bare Cu(111), surface Cu atom (bonded to 9 Cu, and to C of the adsorbate; 0.1 Å above the adsorbate-free surface's top heavy atom; one of 2 alike) beside reacted MgCp2 (split into C5H5Mg (on Cu) and C5H5 (on Cu)), coverage 1.14 per nm² | r2SCAN on r2SCAN+rVV10 geometries (remark: other products may be lower) | ground-state Bader charge of Cu 0.12 e | Bader charge on Cu in the core-hole state, including the charge of the hole 0.61 e